DFT-LDA run on h-GaTe, Sc dopant on a Te site, 1 in 16 finished: computed energy separation between the highest filled and lowest empty states = 0.000 eV
DFT (PBEsol) run on RaSrCdSb₂ (space group Cmc2₁), (110) face, 9.4 Å film finished: computed minimum vertical band gap = 0.888 eV
AM05 run on PtBi₂Se (space group R-3m), neutral Bi vacancy, 28-atom cell, from the pure elements (remark: doubtful: it includes the strain energy of another functional's geometry) finished: formation energy = 2.2 eV
r2SCAN meta-GGA run on ordered CuIn₀.₅Al₀.₅Te₂ (space group I-42m), (100) face, 6.1 Å film finished: conduction band minimum below the vacuum level = 3.9 eV
r2SCAN meta-GGA run on HgZn2Se2Te (space group P3m1), (11-20) surface, 8.4 Å film finished: γ_surf = 0.2 J/m2
CHGNet 0.3.0 (machine-learned potential) run on CuCo₂As₂O₈ (space group P-1), (001) face, 6.2 Å film finished: γ_surf = 0.2 J/m2
r2SCAN meta-GGA run on Hf₂GaBi₃ (space group P-4m2), neutral Bi vacancy (5-fold site), 24-atom cell finished: density of electronic states g(E) within roughly 0.4 eV on either side of the Fermi level = 0.451 states/eV per atom
TASK run on ZrTi₆VN₄ (space group Amm2) finished: density of electronic states g(E) within roughly 0.4 eV on either side of the Fermi level = 0.466 states/eV per atom
rVV10 run on ordered CrTeBr₀.₅I₀.₅ (space group Pmm2), atomically thin sheet, 1 layer (remark: doubtful) finished: WF = 5.7 eV
DFT (PBEsol) run on InSnBi (space group I4mm), (100) face, 3.6 Å film finished: density of electronic states g(E) within roughly 0.2 eV on either side of the Fermi level = 0.558 states/eV per atom
rev-vdW-DF2 run on Cu₈In (space group I4/mmm), (100) face, 7.8 Å film (remark: doubtful: it includes the strain energy of another functional's geometry) finished: γ_surf = 1.6 J/m2
DFT (PBEsol) run on CsLuTe₂ (space group P6₃/mmc), (11-20) face, 4.4 Å film finished: γ_surf = 0.3 J/m2